At the r2SCAN level, In3Au6Bi2Sb [P1] (remark: doubtful: the cell and its end members may not have kept one structure) shows an energy relative to the composition-weighted average of InAu2Sb and InAu2Bi in their Pm forms of -1.519 meV per atom.